Calculated properties

According to DFT (r2SCAN), Pd solute atom in the Σ7 (321)/[-111] symmetric tilt GB in face-centred cubic Cu (solute swapped for a Cu atom 3.4 Å from the plane of the boundary, one per 0.96 nm² of boundary area) (remark: this method missed its lab check) has a segregation energy relative to a substitutional site in bulk Cu (negative = favorable segregation) of -0.06 eV.